Calculated properties

Q: What does HSE06 give for hafnium at the strontium position (HfSr) (14-fold site) in Sr5Al6 [P-6m2] (1 in 20) (remark: doubtful: it includes the strain energy of another functional's geometry)?
A: The substitution energy is 0.64 eV.

Task: estimate the r2SCAN result for mercury at the indium position (HgIn) in Mg3La3AuIn2 [P31m] (1 in 12).
Answer: substitution energy 0.24 eV